Compound  Space group  Case  Functional  Remark  Result  experiment
orthorhombic AlAgO2  -  substitutional Li impurity at the Al site, 1/8 substitution  HSEsol  -  theoretical max. energy gap near EF 1.240 eV; theoretical energy of the lowest unoccupied state relative to the highest occupied state 0.605 eV; total spin magnetic moment of the cell 2 μ_B; maximum local spin moment 0.319 μ_B  undoped AlAgO2 (orthorhombic β, Pna21): band gap 2.95 eV
YTlSSe  P63mc  (11-20) surface, 4.0 Å film  r2SCAN  -  γ_surf 0.50 J/m2  -
cubic ScBa2SbO6  Fm-3m, no. 225  substitutional P impurity at the O site, 1/24 substitution  BEEF-vdW  -  total spin magnetic moment of the cell 1 μ_B; maximum local spin moment 0.322 μ_B  -
rhombohedral Zn2HgS2Se  R3m, no. 160  (11-20) facet, 9.8 Å thick film  LDA  doubtful: it includes the strain energy of another functional's geometry  γ_surf 0.32 J/m2  -
spinel Mg2GeO4  -  substitutional Si impurity at the O site, 1/32 substitution  MACE-MPA-0 (machine-learned potential)  -  ΔE_sub 8.73 eV  -
orthorhombic In3Ir2TiZr2  Amm2, no. 38  (0 1 0) facet, 12.9 Å thick film  LDA  -  near-Fermi-level density of states (DOS, window half-width ≈ 0.2 eV) 0.606 states/eV per atom  -
tetragonal ScRbO2  I-42d, no. 122  -  r2SCAN  -  lattice parameter a 5.980 Å; unit cell dimension c 8.507 Å  -
Co5Pd  P4/mmm  (110) surface, 3.6 Å film  AM05  -  net magnetic moment μ 1.57 Bohr magnetons per atom  -